First-principles data

amorphous In-Zn oxide (In:Zn = 1:3), O atom (bonded to 2 In and 2 Zn; 2.91 Å from the defect) at interstitial H (charge -1; as a hydroxyl; nearest metals Zn at 2.5 Å, In at 2.5 Å, Zn at 2.6 Å, In at 2.7 Å and Zn at 2.7 Å)
functional: r2SCAN meta-GGA
remark: not checked against measurements; a learned potential made the glass; it may ionize in a larger cell; metals trap two of the electrons, and in HSE06 such forms are almost never as stable as charge +1; without the cell's charged background, about 0.2 eV higher per unit of positive charge; with the core hole its sign may differ
O 1s binding energy shift without final-state effects, relative to the O average in the defect-free film: -0.14 eV
change in the atom's initial-state O 1s binding energy on introducing the defect: -0.19 eV

amorphous mixed oxide of indium, gallium and zinc in the atomic proportions 2:1:1, O atom (bonded to 2 In and 2 Ga; 3.17 Å from the defect) at an O vacancy (charge +2; the missing O was bonded to 2 In, 1 Ga and 1 Zn; nearest metals In at 2.1 Å, Ga at 2.4 Å, In at 2.7 Å, Zn at 2.7 Å and In at 3.5 Å)
functional: HSE06 on r2SCAN geometries
remark: such values missed their lab check; a learned potential made the glass
C_Q(¹⁷O): 2.88 MHz

breaking of the Ta-O bond in a cluster model of Ta2O5, TaO(OH)2-OTaO(OH)2, on reaction with F⁻ in the aqueous phase, 2 extra explicit H2O, [etchant] = 1 M, incoming ligand coordinates to the metal first
functional: ωB97M-V/C-PCM//B3LYP-D4
remark: this method missed its lab check; includes the metal's uptake of water; the metal may hold too few waters; forms with a further bridge, which can be much lower, were left out
ΔGRC relative to isolated reactants (T = 25 °C): -88.6 kJ mol⁻¹
relative Gibbs energy of TS1 (Ta-F formation, 25 °C, separated reactants taken as zero): -77.0 kJ mol⁻¹
intermediate free energy referenced to the free reactants (bond not yet broken, entering group other than water bonded to the metal, 25 °C): -136.6 kJ mol⁻¹
ΔG(separated reactants → product complex) at 25 °C: -80.4 kJ mol⁻¹

amorphous InGaZnO4 (a-InGaZnO4), Zn atom (neighbours O at 1.96, 1.99, 2.12 and 2.43 Å; H at 1.62 Å; nearest metal Ga at 2.78 Å; 1.62 Å from the defect) at an O vacancy with one H 2.1 Å away (charge -1; as H on metal; the missing O was bonded to 1 Ga and 2 Zn; the metals nearest to the vacant site are Zn at 1.4 Å, Ga at 1.6 Å, Zn at 2.8 Å, Zn at 3.4 Å and Zn at 3.6 Å)
functional: r2SCAN meta-GGA
remark: such values missed their lab check; a learned potential made the glass; metals trap two of the electrons, and in HSE06 such forms are almost never as stable as charge +1
⁶⁷Zn quadrupolar coupling constant C_Q: 19.8 MHz
quadrupolar asymmetry: 0.72

BAs (F-43m), in biaxial tension in (110), equal strains in the plane, free along its normal
functional: r2SCAN meta-GGA
length of the most stretched B–As bond at 0% biaxial strain: 2.072 Å
length of the most stretched B–As bond at 0.8% biaxial strain: 2.087 Å
length of the most stretched B–As bond at 2% biaxial strain: 2.109 Å
length of the most stretched B–As bond at 4% biaxial strain: 2.148 Å
length of the most stretched B–As bond at 6% biaxial strain: 2.190 Å
length of the most stretched B–As bond at 8% biaxial strain: 2.233 Å

surface reaction CH3CH(CH3)NH_ads → CH3CH(CH3)N_ads + H_ads on NiSi(010) terminated by both Ni and Si atoms (axis convention b < a < c)
functional: optB88-vdW//rev-vdW-DF2
remark: not checked against measurements
reaction energy for separately adsorbed reactants and products: -0.26 eV

V_O near the HfO2/GaN(0001) interface, HfO2/GaN interface #2 (N-polar, (000-1)), 3.9 Å on the amorphous HfO2 side, bonded to 4 Hf, EF at the valence-band top of GaN, O2 molecules as reference
functional: HSE06 hybrid DFT
remark: one site in one model; not checked against measurements
defect formation energy E_f for q = +1: 3.49 eV
defect formation energy E_f for q = 0: 6.16 eV

SiMe3Cl adsorbed on bare β-Si3N4(10-10), coverage 0.76 × 10¹⁴ cm⁻², molecular state
functional: r2SCAN+rVV10
remark: at best metastable, as a reacted form is lower in r2SCAN+rVV10
shortest adsorbate–surface Cl–Si distance: 2.25 Å
maximum change in Si–Cl bond length upon adsorption: 0.178 Å
maximum change in Si–C bond length upon adsorption: -0.027 Å

additional O atom in a-Ni55W45, mean value for the set of cells
functional: r2SCAN meta-GGA
remark: not checked against measurements; the glass itself settled at a site, which makes this unsure; a cell of the glass isn't fully settled; the settled glass's own saddles weren't calculated, which makes the barrier unsure; a most stable site has a host atom moved to another place, and a lower one may have been missed; a learned potential made the glass
zero-point correction to the activation energy of diffusion: -0.01 eV

beta-Ga2O3 (C2/m), interstitial C, charge +4, no free-carrier scattering, averaged over directions
functional: r2SCAN + T-matrix and Boltzmann transport
remark: this method missed its lab check on dopants that give free carriers; the defect's scattering is probably a little low
kL (300 K, defect conc. 1e17 cm⁻³): 18.7 W/mK
lattice thermal conductivity (LTC) with 1 × 10^18 defects/cm^3 at T = 300 K: 18.4 W/mK
lattice thermal conductivity κl (300 K, 1e19 defects/cm³): 16.3 W/mK
lattice thermal conductivity at 300 K for a defect concentration of 1 × 10²⁰ cm⁻³: 9.48 W/mK
phononic thermal conductivity at 300 K with 1 × 10²¹ defects per cubic centimetre: 3.52 W/mK

H-terminated Si(100)-(2×1) (one H per dimer atom), etch step H2O2(g) → H2O (near the surface, with no covalent bond to it) + O (on the site's neighbour Si and the site's own Si), with the surface's Si-Si (the named bond) parted (the first reaction of H2O2 near the Si-Si back bond of (*Si)2(*SiH)Si(OH)), 1.18 nm² surface cell
functional: r2SCAN+rVV10
remark: its k-points omit Γ, so the gap may be too wide
E_HOMO (slab, before reaction, vs. vacuum): -5.13 eV
E_LUMO (slab, before reaction, vs. vacuum): -3.48 eV

osmium (P63/mmc), vacancy-assisted Be migration, substitutional on the Os site, paired with V_Os
functional: r2SCAN meta-GGA
Bader charge on Be at the saddle point: 1.58 e
local magnetic moment on Be in the transition state: 0 Bohr magnetons
relaxation volume at the saddle point: -5.9 Å^3
nearest beryllium-osmium distance at the transition state: 2.35 Å